Calculations on MoO2Cl2 adsorbed on a full inhibitor layer of dichlorodimethylsilane (bound by SiMe2Cl2 + H* → SiC2H6Cl* + HCl; 2.6 per nm²) on a-Si3N4 slab terminated by NH2 (4.3 nm⁻²) and NH (4.3 nm⁻²) (surface cell area 1.16 nm², p = 10 Pa) with transition-state theory on rev-vdW-DF2//r2SCAN+rVV10 (remark: not checked against measurements; one patch of a glass that a learned potential made; the slab has a lower form; with estimated vibrations) yield a common logarithm of the fraction of sites occupied by the intact molecule at equilibrium at 400 °C, disregarding reactions of -10.6.